crystal & space group & system & functional & remark & result \\
\hline
A15 Nb3Sn & Pm-3n & +1% uniaxial strain along [111] & DFT (LDA) & - & density of states within about 0.2 eV of the Fermi energy 1.484 states/eV per atom \\
AgScY2 & P4mm & - & PET-OMat-S (machine-learned potential) & - & heat of formation -0.12 eV atom⁻¹ \\
SnAu4Ge3As4 & P1 & - & DFT-HSE06 & - & heat of formation -0.09 eV atom⁻¹ \\
Sb4GaNAs4 & I-4 & using the In4GaNAs4 cell parameters & LAK & - & density of states within about 0.2 eV of the Fermi energy 0.354 states/eV per atom \\
WNbSe2Te2 & P3m1 & - & DFT-r2SCAN & doubtful: it includes the strain energy of another functional's geometry & heat of formation -0.52 eV atom⁻¹ \\
Sn2BeMgP2As2 & P1 & - & PBEsol+D3(BJ) & - & theoretical minimum direct energy gap 0.783 eV \\
BiInK2IBr5 & P1 & - & DFT-HSE06 & - & theoretical E_gap 1.84 eV \\
In5P3As2 & Imm2 & - & DFT-r2SCAN & without LO-TO splitting & highest phonon wavenumber at q = 0 (without LO–TO splitting) 327 1/cm \\
Si & Ia-3 & (001) plane strained biaxially by -1% & GAM & - & elastic strain energy 2.734 meV per atom; average of the two in-plane principal stresses (tension taken as positive) -2.152 GPa \\
PtAuWV & Pmmm & - & DFT-HSE06 & without LO-TO splitting & highest phonon wavenumber at q = 0 (without LO–TO splitting) 228 1/cm \\
Au2RbCsO4 & Amm2 & - & r2SCAN+D3(BJ)-ATM & - & hole eff. mass (directional harmonic avg.) 2.195 m_0; highest Gamma-point phonon wavenumber of the calculated cell 607.0 1/cm; enthalpy of mixing ΔH_mix from the Cmcm end members RbAuO2 and CsAuO2 7.793 meV per atom \\
antifluorite Li2Te & - & - & SevenNet-0 (machine-learned potential) & without LO-TO splitting & highest phonon wavenumber at q = 0 (without LO–TO splitting) 240 1/cm \\
PtRh2W3 & P4/mmm & - & DFT-r2SCAN & - & theoretical density 17.77 g/cm^3; mean nearest-neighbour distance 2.729 angstrom; unit cell dimension a 2.729 angstrom; unit-cell edge length c 11.96 angstrom; average distance from the W site to its 12 nearest neighbors 2.759 angstrom \\
RbCsSb2F8 & C2 & - & DFT-r2SCAN & - & min. optical phonon freq. at Γ (imag. as negative) 26.57 1/cm; direction-averaged optical dielectric constant 2.285; zero-frequency electronic refractive index (directional average) 1.512 \\
Rh2Ir3La & P6/mmm & - & PET-OMat-S (machine-learned potential) & - & heat of formation -0.34 eV atom⁻¹ \\
MgRb2I4 & I4/mmm & using the Cs2MgI4 cell parameters & BLYP & - & direction-averaged optical dielectric constant 2.997; zero-frequency electronic refractive index (directional average) 1.731; linear birefringence (e-ray index minus o-ray index) -0.050 \\